Compound; System; Theory; Remark; Vertical ionization energy [eV]; IE_ad [eV]; Vertical electron affinity (VEA) [eV]; Adiabatic electron affinity EA_ad [eV]; Vertical photodetachment energy of the anion [eV]
gaseous SnH2(vinyl); name: dihydrido(vinyl)tin; CCSD(T)//ωB97X-D3(BJ); not checked against measurements; 7.78; 7.03; 1.27; 1.91; 2.41
gaseous AlMe(dmae); name: (2-dimethylaminoethoxo)(methyl)aluminium; ωB97M-V//ωB97X-D3(BJ); not checked against measurements; 5.84; 4.72; 0.01; 0.46; 0.79